Calculated properties

Compound, Case, Theory, Remark, Result
a free-standing (101) film of 6 cation layers cut from tetragonal (P42/nmc) Hf0.5Zr0.5O2, "indexed on a 3.6 × 3.6 × 5.2 Å cell, Hf and Zr in alternate planes, bare, doped with 2 N for O and 1 O vacancy per 45 Å² cell, dopants in the middle layers", r²SCAN on r²SCAN+rVV10 geometries, not checked against measurements; the doped film is only metastable, solution energy with NH3 consumed and H2O released 2.923 eV per N; magnitude of the dopant-induced change in the vacuum potential step across the slab 0.51 eV
a free-standing (-111) film of 6 cation layers cut from monoclinic (P21/c) HfO2, "bare, doped with 1 N for O and 1 F for O per 44 Å² cell, dopants in the second cation layer", r²SCAN+rVV10, not checked against measurements, "solution energy (taking up HF and NH3 and giving off H2O) 1.661 eV per N; Δ(E_vac,near − E_vac,far) on doping (faces near to and far from the dopants) 0.09 eV"
"free-standing ZrO2 slab (parent phase: polar orthorhombic Pca21, orientation: (100), cation layers: 6)", "polar axis c, 1×2 cell, bare, doped with 2 N for O and 1 O vacancy per 51 Å² cell, dopants in the second cation layer", PBEsol on r²SCAN+rVV10 geometries, not checked against measurements; the doped film is only metastable, "solution energy with NH3 consumed and H2O released 2.670 eV per N; Δ(E_vac,near − E_vac,far) on doping (faces near to and far from the dopants) 0.15 eV"